DFT results

r2SCAN+D3(BJ)-ATM predicts that a Na-on-Ca substitution in brownmillerite Ca2Al2O5 (1 out of 8) has an energy of substitution of 4.68 eV. AM05 gives a Pb-on-As substitution in trigonal barium lanthanum nickel arsenide (BaLaNi2As2) (P-3m1, trigonal) (1 out of 8) (remark: doubtful: it includes the strain energy of another functional's geometry) an energy of substitution of 2.21 eV. r²SCAN gives an Ag-on-Pd substitution (next to 1 Bi, 7 Pd and 3 Se) in monoclinic palladium bismuth selenide (Pd4BiSe) (C2/m, monoclinic) (1 out of 16) an energy of substitution of 0.42 eV. r²SCAN predicts that Mg substituting for Ge in half-Heusler TiPtGe (F-43m) (1 in 8) has an energy of substitution of 1.78 eV. r²SCAN predicts that a Fe-on-Si substitution (site 4 of 4) in triclinic SiO2 (P1, triclinic) (1 out of 8) has an energy of substitution of 6.34 eV. r²SCAN predicts that an Er-on-Sr substitution (8-fold site) in orthorhombic strontium hafnium oxide (SrHfO3) (Cmcm, orthorhombic) (1 out of 8) (remark: doubtful: the cell's symmetry or starting geometry may have kept it from a lower structure) has an energy of substitution of 0.56 eV. PBEsol gives a Ni-on-Rh substitution in cubic intermetallic ScHfRhZn (F-43m, cubic) (1 out of 8) an energy of substitution of 0.88 eV. r²SCAN predicts that Sn substituting for As in SrRh2As2 (I4/mmm) (1 in 10) has an energy of substitution of 0.63 eV. r²SCAN predicts that Se substituting for S (5-fold site) in Na2PdS2 (Cmc21) (1 in 20) has an energy of substitution of 0.20 eV. r2SCAN-L predicts that a W-on-Zr substitution in tetragonal magnesium zirconium arsenide (MgZr2As2) (P4/mbm, tetragonal) (1 out of 12) (remark: doubtful: it includes the strain energy of another functional's geometry) has an energy of substitution of 3.39 eV. PBEsol gives a N-on-C substitution (site 2 of 7) in monoclinic Sn2Si6C7Ge (Cm, monoclinic) (1 out of 14) (remark: doubtful: the cell isn't fully relaxed) an energy of substitution of -0.46 eV. MS1 gives a Pt-on-Ni substitution in orthorhombic intermetallic NiAl3 (Pnma, orthorhombic) (1 out of 8) (remark: doubtful: it includes the strain energy of another functional's geometry) an energy of substitution of -1.13 eV. mBEEF predicts that a W-on-Ta substitution in orthorhombic tantalum iron silicide (TaFeSi) (Pnma, orthorhombic) (1 out of 8) (remark: doubtful: it includes the strain energy of another functional's geometry) has an energy of substitution of 0.80 eV. r²SCAN predicts that an As-on-Te substitution (site 1 of 2) in triclinic Ge6S3SeTe2 (P1, triclinic) (1 out of 4) (remark: doubtful: it includes the strain energy of another functional's geometry) has an energy of substitution of 0.43 eV. BEEF-vdW gives a H-on-C substitution (site 1 of 2) in monoclinic Hf4NbC2N3 (Cm, monoclinic) (1 out of 6) (remark: doubtful: it includes the strain energy of another functional's geometry) an energy of substitution of 1.78 eV. BEEF-vdW predicts that an In-on-Zn substitution in tetragonal intermetallic MnNi3Zn2 (P4/mmm, tetragonal) (1 out of 8) (remark: doubtful: it includes the strain energy of another functional's geometry) has an energy of substitution of 0.49 eV.